## amorphous phase of InGaZnO4 (270 K/ps quench), O atom (bonded to 2 In and 2 Zn; 3.37 Å from the defect) at an O vacancy holding one H (charge +1; as H on metal; the missing O was bonded to 2 In and 1 Zn; nearest metals Zn at 1.9 Å, In at 2.1 Å, In at 2.3 Å, Ga at 3.2 Å and Ga at 3.3 Å)
DFT-r2SCAN results
remark: not checked against measurements; a learned potential made the glass; without the cell's charged background, about 0.2 eV higher per unit of positive charge; with the core hole its sign may differ
initial-state O 1s binding-energy shift (relative to its element's mean in the defect-free film): -0.11 eV
initial-state O 1s binding-energy shift (relative to the same atom without the defect): 0.14 eV